First-principles data

formula; case; functional; remark; core-level C 1s binding-energy shift (relative to C bonded to 3 H and C in gaseous Hf(NEt2)4) [eV]; initial-state part of the C 1s shift (relative to C bonded to 3 H and C in gaseous Hf(NEt2)4) [eV]; final-state (screening) part of the C 1s shift (relative to C bonded to 3 H and C in gaseous Hf(NEt2)4) [eV]
α-cristobalite SiO2(101) with 4.9 single silanols per nm²; "C atom (in C10H26HfN3; bonded to 3 H and C; one of 5 alike) of the adsorbed product of the step O-Hf(NEt2)3* → O-Hf(NHEt)(NEt2)2* + CH2=CH2 (earlier: Hf(NEt2)4 binds at O-H and loses NEt2 as HNEt2), coverage 0.61 per nm²"; r2SCAN ΔSCF on r2SCAN+rVV10 geometries; "not checked against measurements; the product may have lower forms"; -0.06; 0.47; -0.53